uncovered (111) face of rhodium, surface Rh atom (bonded to 9 Rh, and to C of the adsorbate; 0.2 Å above the adsorbate-free surface's top heavy atom; one of 2 alike) beside the adsorbed product of the step ZnEt* → Zn* + Et* (earlier: ZnEt2 dissociates at its bond to Et), at a coverage of 1.01/nm² / r²SCAN ΔSCF on r²SCAN+rVV10 geometries (remark: its lab check passed, but had no case like this; the product may have lower forms) / binding energy of the Rh 3d5/2 photoemission line (zero at the Fermi level, calibrated using one measured line): 307.10 eV / Rh 3d5/2 binding energy shift relative to the substrate peak: -0.12 eV / ΔBE_initial(Rh 3d5/2) vs. substrate peak: -0.38 eV / Rh 3d5/2 core-level shift from the substrate line (final-state part only): 0.26 eV